Calculated properties

complex of one oxygen vacancy and 2 hydrogen atoms near the interface of Si4O5N2 on Si(001), 0.3 Å into the amorphous Si4O5N2 from interface 1 / HSE06 hybrid DFT (remark: one site in one model; its depth differs with its charge) / largest Hirshfeld spin of one atom, on Si (charge state +1) 0.54 μB